First-principles data

r2SCAN+rVV10 gives the K-Zr-In compound KZr4In3 (space group P-4m2, No. 115) (remark: the magnetic order is undecided) a maximum on-site magnetic moment of 0.03 μB, a saturation magnetic polarisation J_s of 0.02 T and an absolute DOS spin polarization at E_F of 5 %.
PBE0 predicts that TcSi15N32 (space group R-3, No. 148) (remark: the magnetic order is undecided) has a maximum on-site magnetic moment of 1.74 μB and a saturation magnetic polarisation J_s of 0.10 T.
r2SCAN+rVV10 gives Cs3In2B4N4 (space group P3m1, No. 156) a maximum on-site magnetic moment of 0.07 μB, a saturation magnetic polarisation J_s of 0.00 T, an absolute DOS spin polarization at E_F of 6 % and an energy gain of the FM state over the most stable alternative spin configuration of 11 meV per magnetic atom.
HSE06 gives CsNi2SiO3(AsO4) (space group R-3, No. 148) a maximum on-site magnetic moment of 1.74 μB, a saturation magnetic polarisation J_s of 0.00 T and an energy gain of the FM state over the most stable alternative spin configuration of -2 meV per magnetic atom.